Simulation summary

Task: estimate the SevenNet-l3i5 (machine-learned potential) result for W-site Mo in Cr2 Nb1 W1 (#123) (1/8 substitution).
Answer: substitution energy E_sub 0.03 eV

Task: estimate the GGA-PBEsol result for Ga-site Si in Ga1 Ge1 In1 Te3 (#156) (1/4 substitution) (remark: doubtful).
Answer: substitution energy E_sub 0.69 eV

Q: What does r2SCAN+rVV10 give for Co-site Ir in Co2 Hf5 Pt1 (#69) (1/8 substitution) (remark: doubtful: it includes the strain energy of another functional's geometry)?
A: The substitution energy E_sub is -1.38 eV.

Q: What does GGA-PBEsol give for S-site I (site 5 of 7) in Cd2 S7 Zn5 (#160) (1/21 substitution)?
A: The substitution energy E_sub is 2.13 eV.

Q: What does r2SCAN meta-GGA give for Ga-site Si in Ga1 Rh4 Sc3 (#166) (1/4 substitution)?
A: The substitution energy E_sub is 0.15 eV.

Q: What does BEEF-vdW give for Al-site Ir in beta-Al2TiO5 (#63) (1/12 substitution) (remark: doubtful: it includes the strain energy of another functional's geometry)?
A: The substitution energy E_sub is 7.63 eV.

Q: What does PET-OMat-S (machine-learned potential) give for Co-site Si in gamma′-TaCo3 (1/24 substitution)?
A: The substitution energy E_sub is -0.75 eV.

Q: What does PET-OMAD-S (machine-learned potential) give for Zn-site Hg in Ba3 Sn2 Zn2 (#12) (1/8 substitution)?
A: The substitution energy E_sub is -0.62 eV.

Q: What does r2SCAN meta-GGA give for Zn-site Au (site 1 of 2) in Ag6 Sr1 Zn6 (#12) (1/12 substitution)?
A: The substitution energy E_sub is -0.53 eV.

Q: What does r2SCAN meta-GGA give for Zn-site Al (4-fold site) in Ba2 In2 Zn3 (#12) (1/12 substitution)?
A: The substitution energy E_sub is -0.07 eV.

Task: estimate the HSE06 hybrid DFT result for Sb-site Pb in Cu1 S4 Sb1 Sn1 (#74) (1/4 substitution).
Answer: substitution energy E_sub -0.01 eV

Task: estimate the r2SCAN meta-GGA result for Rb-site K (5-fold site) in Rb2 S3 Si1 (#12) (1/12 substitution).
Answer: substitution energy E_sub 0.08 eV

Task: estimate the DFT-LDA result for Al-site Rh in gahnite (ZnAl2O4) (1/8 substitution) (remark: doubtful: it includes the strain energy of another functional's geometry).
Answer: substitution energy E_sub 6.23 eV

Task: estimate the r2SCAN+rVV10 result for vanadium-site Mn (site 6 of 6) in Mg1 O4 V2 (#156) (1/12 substitution).
Answer: substitution energy E_sub 0.69 eV

Task: estimate the HSE06 hybrid DFT result for Fe substituting for W in WAl5 (P6322) (1 in 6).
Answer: substitution energy E_sub 2.27 eV

Q: What does DFT-LDA give for Pd-site In (next to 2 Pd, 6 Ru and 4 Ta) in Pd3 Ru3 Ta2 (#47) (1/12 substitution) (remark: doubtful: it includes the strain energy of another functional's geometry)?
A: The substitution energy E_sub is 0.50 eV.

Q: What does r2SCAN meta-GGA give for Sr substituting for Ti (11-fold site) in Ti (P6/mmm) (1 in 36)?
A: The substitution energy E_sub is 3.53 eV.

Task: estimate the HSE06 hybrid DFT result for Al-site Zn in L21 VNi2Al (1/8 substitution) (remark: doubtful: it includes the strain energy of another functional's geometry).
Answer: substitution energy E_sub 1.14 eV

Q: What does GGA-PBEsol give for Pt-site Ag (4-fold site) in Ge4 Pt3 Ru1 Sr2 (#115) (1/9 substitution) (remark: doubtful: it relaxed to a cell whose proportions differ from the given one's by over 8%)?
A: The substitution energy E_sub is 1.65 eV.

Q: What does r2SCAN meta-GGA give for N-site Ge in Cu3 N1 (#221) (1/8 substitution) (remark: doubtful: two programs disagree under PBEsol)?
A: The substitution energy E_sub is 1.51 eV.

Q: What does GGA-PBEsol give for Al-site Hg in Al1 Ir7 (#225) (1/4 substitution)?
A: The substitution energy E_sub is 3.59 eV.

Q: What does r2SCAN+SOC give for Pt substituting for Au (6-fold site) in Ni2AuIn2 (P3m1) (1 in 6)?
A: The substitution energy E_sub is -0.11 eV.

Q: What does r2SCAN meta-GGA give for Sb substituting for Nb in Nb (Im-3m) (1 in 54) (remark: doubtful)?
A: The substitution energy E_sub is -1.03 eV.

Task: estimate the r2SCAN meta-GGA result for Se-site Sb (4-fold site) in Cd3 Pb1 Se2 Te2 (#8) (1/8 substitution).
Answer: substitution energy E_sub 1.91 eV